Crystal; System; Method; Remark; Result
pristine monoclinic HfO2(001); "surface O atom (bonded to 3 Hf; 2.7 Å below the adsorbate-free surface's top heavy atom) beside intact adsorbed Cl2, coverage 0.95 per nm²"; r2SCAN on r2SCAN+rVV10 geometries; "the surface is metastable, as it has a lower form; partly dissociated, with a bond stretched by over 18%; at best metastable, as a reacted form is lower; a bond of the surface opens"; "Bader charge of O (ground state) -1.30 e; Bader charge of O (with the core hole, counting its charge) -0.79 e"
reaction Rh(acac)(cod)* → Rh(acac)* + cod* on Rh(111) precovered with 1.3 acac per nm²; 1.57 nm² cell, acac: acetylacetonate, cod: 1,5-cyclooctadiene; optB88-vdW//rev-vdW-DF2; the same calculation in rev-vdW-DF2 missed its lab check on clean surfaces' barriers; "activation barrier from the adsorbed reactant 2.17 eV; energy of the transition state relative to the gas-phase reactant -0.37 eV"
gaseous Y(OH)2; name: dihydroxoyttrium; binary-encounter-Bethe (BEB) theory on G0W0 levels//ωB97X-D3(BJ); not checked against measurements; "total electron-impact ionization cross section at 8 eV 1.02 Å²; total electron-impact ionization cross section at 10 eV 1.74 Å²; total electron-impact ionization cross section at 12 eV 2.42 Å²; total electron-impact ionization cross section at 15 eV 3.74 Å²; total electron-impact ionization cross section at 20 eV 5.58 Å²; total electron-impact ionization cross section at 30 eV 7.67 Å²"
GaN (space group P6_3mc) doped with 6.1×10²⁰ cm⁻³ of Sc replacing 1.39% of the Ga atoms; periodic array of neutral dopants, at the undoped r2SCAN lattice, no spin-orbit coupling; TASK on r2SCAN geometries; not checked against measurements; dopant scattering potential for electrons (rms matrix element times cell volume, between states 0.40 Å⁻¹ apart and 0.65 eV from the band edge) 37 eV Å³
amorphous In-Ga-Zn oxide (In:Ga:Zn = 3:2:1); "O atom (bonded to 1 In and 2 Ga; 2.18 Å from the defect) at an O vacancy holding one H (charge +1; as H on metal; the missing O was bonded to 1 In, 1 Ga and 2 Zn; nearest metals Ga at 1.9 Å, Zn at 2.3 Å, In at 2.5 Å, Zn at 2.6 Å and Ga at 3.2 Å)"; r2SCAN; "not checked against measurements; a learned potential made the glass; includes a lasting rearrangement of the glass; without the cell's charged background, about 0.2 eV higher per unit of positive charge; with the core hole its sign may differ"; "initial-state O 1s binding-energy shift (relative to its element's mean in the defect-free film) 0.13 eV; initial-state O 1s binding-energy shift (relative to the same atom without the defect) 0.03 eV"
HfO2/SiO2 on s-Si0.75Ge0.25(001) (pseudomorphic to Si); "O atom (bonded to 2 Si at 1.61 to 1.64 Å with an angle of 145°; 3.5 Å from the defect's centre; 1.0 Å into the amorphous SiO2 from the Si0.75Ge0.25/SiO2 interface at the channel's upper face) at an O vacancy with added H and OH (charge 0; 0.2 Å into the amorphous SiO2 from the Si0.75Ge0.25/SiO2 interface at the channel's upper face) in a stack"; HSE06 ΔSCF; "atoms' shifts narrowly missed their lab check; one small model of the interface; the alloy is an ordered stand-in"; core-level O 1s binding-energy shift (relative to the same atom without the defect) 0.16 eV
amorphous mixed oxide of indium, gallium and zinc in the atomic proportions 1:1:4; Zn atom (bonded to 5 O at 1.91 to 2.46 Å), defect-free, quenched sample 6; r2SCAN with semicore states; "such values missed their lab check; a learned potential made the glass"; quadrupole coupling C_Q of ⁶⁷Zn 21.7 MHz
amorphous InGaZnO4 surface at a coverage of 6.9 OH per nm²; "surface O atom (bonded to Ga, and to Si of the adsorbate; 0.9 Å below the adsorbate-free surface's top heavy atom) beside the adsorbed product of the step O-Si(OEt)3* + H2O → O-Si(OH)(OEt)2* + EtOH (earlier: Si(OEt)4 binds at O-H and loses OEt as EtOH), coverage 0.86 per nm²"; r2SCAN ΔSCF on r2SCAN+rVV10 geometries; "its lab check passed, but had no case like this; one small patch, and a learned potential made the glass; the surface is metastable, as it has a lower form; the product may have lower forms"; "core-level O 1s binding energy (from the vacuum level of the adsorbate-free surface, calibrated to one measured line) 535.37 eV; core-level O 1s binding-energy shift (relative to the substrate's own line) 0.83 eV; initial-state part of the O 1s shift (relative to the substrate's own line) -0.35 eV; final-state (screening) part of the O 1s shift (relative to the substrate's own line) 1.18 eV"